First-principles data

initially clean m-HfO2(-111) carrying 10.7 added HBr per nm², recoil ejection of H3O from the surface, H3O with no covalent bonds to the surface and its O 1.57 Å below the highest atom, kicked as a whole along the outward normal with 6.125 eV, 1.31 nm² cell, 0 K, single trajectory by r2SCAN molecular dynamics → kinetic energy of the H3O along the normal (at 50.57 fs) 3.65 eV, kinetic energy of the H3O along the normal (at 58.52 fs) 3.32 eV, kinetic energy of the H3O along the normal (at 68.17 fs) 2.98 eV, kinetic energy of the H3O along the normal (at 76.78 fs) 2.71 eV